Cl-modified a-HfO2 (O → 2 Cl, 0.8 per nm²), initially bare, recoil ejection of Cl from the surface, individual trajectory of chlorine recoiling perpendicularly outward from 0.44 Å below the slab's highest atom, initial kinetic energy 7.342 eV, 2 Cl–Hf bonds to the surface, 0 K, 1.19 nm² cell by r2SCAN molecular dynamics (remark: the fragment may still share charge with the slab where its flight was stopped; a learned potential made the glass) => Cl rise (t = 74.79 fs) 3.51 angstrom, Cl rise (t = 89.89 fs) 4.02 angstrom